Computed values

Calculations on a Ca-for-Zr substitution adjacent to a N-for-O substitution in monoclinic ZrO₂ (P2₁/c, No. 14) (most stable geometry for each charge state) with DD-r2SCAN (remark: the supercell may bias an open shell's anisotropy; not checked against measurements) yield a change in formation energy per unit tensile biaxial strain in the (001) plane for charge state +1 with the Fermi level at the valence band maximum of -143 meV/% and a first derivative of the defect formation energy with respect to tensile strain, [100] uniaxial stress, q = +1, Fermi level pinned at the top of the valence band of -84 meV/%.
Calculations on a C-for-Si substitution adjacent to a Zr-for-Si substitution in α-quartz SiO₂ (most stable geometry for each charge state) with r²SCAN (remark: the supercell may bias an open shell's anisotropy; not checked against measurements) yield a change in formation energy per unit tensile biaxial strain in the (001) plane for charge state +1 with the Fermi level at the valence band maximum of -95 meV/%, a minimum ∂E_form/∂ε over orientations, uniaxial tension along [100] with lateral relaxation, charge state +1, Fermi level at Ev of -55 meV/% and a formation energy change per unit tensile strain under [100] uniaxial stress, highest value over orientations, q = +1, EF at the valence band maximum of -21 meV/%.